DFT results

BaLaTi2N5 (space group P4/mmm)
functional: PBEsol
electronic DOS in a window of about ±0.2 eV centered on the Fermi energy: 0.606 states/eV per atom

HgAsSb (space group P3m1)
functional: PBEsol
single-crystal elastic constant C44: 18.02 GPa
ν_H: 0.316
longitudinal acoustic velocity (polycrystalline average): 2.758 km/s
shear sound speed (polycrystalline): 1.431 km/s
Debye temperature from elastic constants: 163.7 K